DFT results

Task: estimate the ωB97M-V//r²SCAN+rVV10 result for the reaction Hf(NMe2)* + F* + Ga(NMe2)3(g) → Hf(NMe2)2* + GaF(NMe2)2(g) at a top Hf atom (originally bonded to 5 F and 1 O) on non-crystalline HfO₂ with 6.7 F atoms per square nanometre (A = 1.19 nm² per surface cell) (remark: not checked against measurements; one patch of a glass that a learned potential made; the surface is metastable, as it has a lower form).
Answer: reaction energy ΔE for taking up the ligand 0.07 eV

Task: estimate the HSE06-D3(BJ)//r²SCAN+rVV10 result for the reaction Al* + TMEDA(g) → Al(TMEDA)* (TMEDA = tetramethylethylenediamine) at a top Al atom (originally bonded to 2 O and 2 F) on amorphous Al2O3 with 7.2 F per nm² (1.11 nm² cell) (remark: not checked against measurements; one patch of a glass that a learned potential made; the surface is metastable, as it has a lower form).
Answer: reaction energy ΔE for taking up the ligand -2.01 eV